{"compound": "single niobium adatom on a suspended hexagonal SiO₂ bilayer without defects", "method": "r²SCAN+rVV10", "remark": "not checked against measurements", "trans-sheet penetration energy barrier measured from the as-landed position [eV]": 0.71, "through-plane migration barrier across the sheet from the deepest site [eV]": 1.24}
{"compound": "free-standing Hf₀.₅Zr₀.₅O₂ slab (parent phase: polar orthorhombic Pca21, orientation: (100), cation layers: 6)", "system": "polar axis c, Hf and Zr in alternate planes, at +3% biaxial strain, bare", "method": "r²SCAN+rVV10", "remark": "not checked against measurements; it may have no barrier to the lower form; only metastable", "mean bond distance from O to its 2 nearest-neighbor cations at the surface the polarization points away from [Å]": 2.03, "average net Bader charge of O with 2 cation neighbors at the P− surface [e]": -1.28, "mean bond distance from O to its 3 nearest-neighbor cations at the surface the polarization points away from [Å]": 2.09, "average net Bader charge of O with 3 cation neighbors at the P− surface [e]": -1.32}
{"compound": "Pd5CdSe", "space_group": "P4/mmm", "system": "r2SCAN structure", "method": "LAK", "⟨v_F⟩ [×10⁵ m/s]": 5.11}
{"compound": "NH₃ adsorbed on O-precovered Ir(111) with 7.8 O atoms per nm²", "system": "1.03 nm² cell", "method": "optB88-vdW//rev-vdW-DF2", "remark": "the same calculation in rev-vdW-DF2 missed its lab check on clean surfaces", "surface binding energy of the adsorbate, E_b (negative if bound) [eV]": -1.19, "adsorption energy difference from the bare surface (positive if weaker) [eV]": 0.08}
{"compound": "elementary step Ru(CH₂CHCHCH₂)(CO)* + * → Ru(CO)* + CH₂CHCHCH₂* on Ru(0001)", "method": "optB88-vdW//rev-vdW-DF2", "remark": "the same calculation in rev-vdW-DF2 missed its lab check", "activation energy (E_a) relative to the adsorbed reactant state [eV]": 0.62}
{"compound": "2-atom molybdenum nucleus on the surface of monolayer WSe₂", "system": "lowest form found, unreacted with the surface", "method": "PBEsol", "remark": "the same calculation in r2SCAN+rVV10 missed its lab check; rests on an intact structure that is metastable against reacting with the surface", "E_b = [n E_adatom/slab − E_cluster/slab − (n − 1) E_slab]/n [eV]": 1.92, "E_detach (one atom to an isolated adatom) [eV]": 3.83, "ΔE per atom relative to bulk metal [eV]": 4.25, "average binding energy per atom of the supported cluster, free-atom reference (positive = bound) [eV]": 2.87}
{"compound": "the reaction SiCl2N(C(CH3)(NCH(CH3)2))(CH(CH3)2)* → iPr-amd* + SiCl2* on Ni-terminated δ-Ni2Si(100) (axes b < a < c)", "system": "iPr-amd: N,N'-diisopropylacetamidinate", "method": "rev-vdW-DF2", "remark": "this method missed its lab check", "activation energy (E_a) relative to the adsorbed reactant state [eV]": 0.46}
{"compound": "diamond (C)", "system": "oxygen interstitial defect, charge 0, C2 symmetry, local vibrational mode: the 2nd highest of 2 found about its light atoms, mostly of atoms other than the defect's O", "method": "r2SCAN", "Δω_harm (¹⁶O → ¹⁸O at the defect O) [1/cm]": -3.2}
{"compound": "hydroxylated α-cristobalite SiO₂(101) with 4.9 single silanols per nm²", "system": "etch step (*O)3Si(OH) + COF2(g) → (*O)3SiF + COF(OH)(g) (COF2 replacing OH), 1.63 nm² cell", "method": "transition-state theory on RPBE//r²SCAN+rVV10", "remark": "r2SCAN+rVV10 missed its lab check on barriers", "log10 of the reaction rate per free site (s⁻¹) from the gas at 1 Torr and 25 °C": -24.7, "log10 of the reaction rate per free site (s⁻¹) from the gas at 1 Torr and 250 °C": -14.1, "log10 of the reaction rate per free site (s⁻¹) from the gas at 1 Torr and 600 °C": -8.4}
{"compound": "Mo", "space_group": "Im3̄m", "system": "freestanding 0.67-nm-thick (110)-oriented thin film, 3 atomic layers, with 7.1 Cl atoms/nm² adsorbed in an ordered layer on the top face", "method": "PBEsol on rescaled r²SCAN geometries", "remark": "this method missed its lab check on elements' work functions", "(Φ_top + Φ_bottom)/2 [eV]": 4.62}
{"compound": "amorphous InGaZnO₄", "system": "H atom (neighbours Ga at 1.67 Å (which has 3 O), Zn at 1.69 Å (3 O); nearest O at 2.48 and 2.51 Å; H at 2.27 Å) at an O vacancy holding two H (charge 0; as two H on metals; the missing O was bonded to 3 In and 1 Ga; nearest metals Ga at 1.7 Å, In at 2.1 Å, In at 2.3 Å, In at 2.6 Å and Zn at 3.4 Å)", "method": "r2SCAN", "remark": "such values missed their lab check, which had only other elements; a learned potential made the glass", "quadrupolar coupling C_Q(²H) [MHz]": 0.095, "electric field gradient asymmetry parameter": 0.03}
{"compound": "m-ZrO₂", "system": "pair made of a silicon substitutional on zirconium and a nitrogen substitutional on oxygen, charge +3, at a 3-fold site of O, C1 symmetry, local vibrational mode: the only one", "method": "r2SCAN", "remark": "its lab check passed, but had no case like this", "Δω_harm (¹⁴N → ¹⁵N at the defect N) [1/cm]": -19.6, "isotopic shift Δν in the harmonic approximation (³⁰Si relative to ²⁸Si at the Si atom of the defect) [1/cm]": -1.1, "harmonic wavenumber shift Δν for ¹⁸O-for-¹⁶O substitution at one oxygen atom 1.41 Å from the defect's nitrogen [1/cm]": -14.1}
{"compound": "Si0.5Ge0.5(100), with OH on each dimer's Si and H on its Ge, on alternate sides of the row", "system": "band of the bend of GeH bonded to two Ge and Si (mixed with the bend of GeH bonded to Ge and two Si; 2 modes per cell), 1.2 nm² cell", "method": "PBEsol", "remark": "not checked against measurements; one random arrangement of the alloy", "IR intensity per cell from the dynamic dipole normal to the surface [km/mol]": 0.1}
{"compound": "zinc-blende AlAs", "space_group": "F4̄3m", "system": "zinc substitutional on aluminum, charge -1, no free-carrier scattering", "method": "r²SCAN + T-matrix and Boltzmann transport", "remark": "this method missed its lab check on dopants that give free carriers; the defect's scattering is probably a little low", "phononic thermal conductivity at 300 K with 1 × 10¹⁷ defects per cubic centimeter [W m⁻¹ K⁻¹]": 100, "lattice component of the thermal conductivity at 300 K with 1 × 10¹⁸ defects per cm³ [W m⁻¹ K⁻¹]": 98.5, "lattice thermal conductivity κ_l (300 K, 1e19 defects/cm³) [W m⁻¹ K⁻¹]": 85.4, "phonon thermal conductivity at 300 K and a defect density of 1 × 10²⁰ cm⁻³ [W m⁻¹ K⁻¹]": 49.0, "lattice thermal conductivity at 300 K for a defect concentration of 1 × 10²¹ cm⁻³ [W m⁻¹ K⁻¹]": 20.9}
{"compound": "the reaction SiH3SiHSiH3* → SiH3SiH* + SiH3* on Si-terminated tetragonal MoSi2(112)", "method": "RPBE//rev-vdW-DF2", "remark": "not checked against measurements", "Δ_rE for separately adsorbed species [eV]": -0.41}
{"compound": "substitutional S on the Si site at the NiSi₂(111)/3C-SiC(111) coincidence interface (both sides Si-terminated)", "system": "one solute atom per 1.13 nm², matched at 9:13 surface cells, rotated by 13.9°, SiC strained by 2.9% and 2.9%", "method": "PBEsol", "remark": "not checked against measurements; an idealized interface, with no sites tried inside the SiC", "energy change on moving the solute from a substitutional site in bulk NiSi₂ to the most stable segregation site [eV]": -0.92}
{"compound": "amorphous Hf₄₁Si₁₁N₄₈ with one Hf atom replaced by Ag", "system": "mean over sites", "method": "RPBE on r²SCAN geometries", "remark": "not checked against measurements; a learned potential made the glass; some hops differ from the host atom's; sites were chosen for an easy hop of the host's atom", "binding energy to a neighboring Hf vacancy (positive = attractive) [eV]": -0.37}
{"compound": "gaseous MoHCl3⁺", "system": "doublet, cation of: trichlorohydridomolybdenum", "method": "ωB97X-D3(BJ)", "Hirshfeld charge on Mo [e]": 0.79, "Hirshfeld charge on H [e]": 0.00, "lowest net atomic charge on Cl from Hirshfeld population analysis [e]": 0.04, "maximum Cl partial atomic charge (Hirshfeld) [e]": 0.09, "Hirshfeld spin population ρ_spin(Mo)": 0.79, "Hirshfeld spin population ρ_spin(H)": 0.01}
{"compound": "gas-phase ion-pair formation e⁻ + TaCpCl4 → TaCpCl3⁺ + Cl⁻ + e⁻", "method": "PBE0-D3(BJ)//ωB97X-D3(BJ)", "remark": "not checked against measurements", "thermodynamic energy threshold E_thr at 0 K [eV]": 6.13}
{"compound": "amorphous oxide with a metal composition of In:Ga:Zn = 2:1:1", "system": "In atom (with a share of the trapped electrons; neighbours O at 2.23, 2.23, 2.23 and 2.25 Å; nearest metal Zn at 2.68 Å; 2.15 Å from the defect) at an O vacancy holding one H (charge -1; as H on metal; the missing O was bonded to 2 In and 2 Zn; nearest metals Zn at 1.5 Å, In at 2.1 Å, In at 2.2 Å, Zn at 2.4 Å and In at 3.4 Å)", "method": "HSE06 on r²SCAN geometries", "remark": "such values missed their lab check, which had only other elements; a learned potential made the glass; it may ionize in a larger cell; metals trap two of the electrons, and in HSE06 such forms are almost never as stable as charge +1", "C_Q (e²qQ/h) of ¹¹⁵In [MHz]": 342, "electric field gradient asymmetry parameter": 0.74}
{"compound": "Mo2IrB2", "space_group": "Pnnm", "system": "r2SCAN structure, axes c < a < b", "method": "r²SCAN + SOC", "ρλ along the a axis at constant λ [×10⁻¹⁶ Ω m²]": 24.8, "b-axis ρ₀λ figure of merit in the constant-mean-free-path approximation [×10⁻¹⁶ Ω m²]": 13.2, "product of bulk resistivity and electron mean free path for current along c, with constant mean free path [×10⁻¹⁶ Ω m²]": 17.3, "resistivity × mean free path (constant MFP, based on direction-averaged conductivity) [×10⁻¹⁶ Ω m²]": 17.2}
{"compound": "monoclinic HfO2", "space_group": "P21/c", "system": "C on O's site next to C on O's site, charge -2, on the O site with 4 Hf at 2.14 to 2.25 Å and the O site with 3 Hf at 2.04 to 2.14 Å", "method": "r2SCAN", "Q_O (Bader, single atom at r = 3.6 Å from the defect centre) [e]": -1.30, "Q_O (Bader, single atom at r = 4.5 Å from the defect centre) [e]": -1.30, "Q_O (Bader, single atom at r = 5.2 Å from the defect centre) [e]": -1.35, "Q_O (Bader, single atom at r = 5.3 Å from the defect centre) [e]": -1.34}
{"compound": "diamond cubic Si", "system": "pair made of an oxygen interstitial defect and a carbon interstitial defect, charge 0, Cs symmetry, local vibrational mode: the 3rd highest of 5", "method": "r2SCAN", "Δω_harm (¹⁶O → ¹⁸O at the defect O) [1/cm]": -35.0}
{"compound": "substitution equilibrium [Ga(H₂O)₆]³⁺ + F⁻ ⇄ [GaF(H₂O)₅]²⁺ + H₂O in aqueous medium", "method": "ωB97M-V/SMD//B3LYP-D4 with 12 explicit outer waters plus a DLPNO-CCSD(T) correction found without them", "remark": "the same calculation in ωB97M-V/SMD missed its lab check; the method's mean absolute error on like measurements is 2.3 log units", "lg K for complex formation at 25 °C": 9.0}